reaction Ir(Me-amd)(CO)2* + H* → Ir(CO)2* + HMe-amd* on Al/Ir-terminated IrAl(110), HMe-amd: N,N'-dimethylacetamidine, Me-amd: N,N'-dimethylacetamidinate by optB88-vdW//rev-vdW-DF2 (remark: the same calculation in rev-vdW-DF2 missed its lab check; the saddle is only one stage's, and another may be higher; DFT didn't follow the whole path) → reaction barrier referenced to the separately adsorbed reactants 1.08 eV
ligand-elimination step CuH* + H* → Cu* + H2* on Cu(111) by RPBE//rev-vdW-DF2 → reaction barrier referenced to the separately adsorbed reactants 0.72 eV